PBEsol run on AsCaCo2P (space group I4mm) finished: ΔE_f = -0.80 eV/atom
PET-OMat-S (machine-learned potential) run on MoN3Nb2 (space group P4/mmm) finished: ΔE_f = -0.65 eV/atom
LAK run on Hf3W3Zn4 (space group Amm2) (remark: doubtful: it includes the strain energy of another functional's geometry) finished: ΔE_f = 0.18 eV/atom
MS2 run on Mg4MnO5 (space group R-3m) (remark: doubtful: it includes the strain energy of another functional's geometry) finished: ΔE_f = -2.62 eV/atom
PBEsol run on Co3Fe (space group P4/mmm) (remark: not the ground state; doubtful: it includes the strain energy of another functional's geometry) finished: ΔE_f = 0.11 eV/atom
LDA run on Mo2TaW2 (space group I4/mmm) finished: ΔE_f = -0.08 eV/atom
PET-OMAD-S (machine-learned potential) run on ordered Al0.75In0.25N (space group I4/mmm) finished: ΔE_f = -0.82 eV/atom
revPBE+D3 run on H6SnZn (space group Imma) (remark: doubtful: it includes the strain energy of another functional's geometry) finished: ΔE_f = 0.37 eV/atom